| Crystal | Space group | Method | Remark | Result |
|---|---|---|---|---|
| hexagonal Sr5Ir3O12 | P-62m, no. 189 | DFT (r2SCAN) | may be too low, without LO-TO splitting | frequency of the highest phonon mode 652 1/cm |
| tetragonal lithium scandate | I4_1/amd, no. 141 | DFT (r2SCAN) | - | strongest IR peak position 310 1/cm; integrated intensity of the strongest infrared absorption band 1461 km/mol; total IR intensity 3818 km/mol; frequency of the highest polar LO mode 767 1/cm |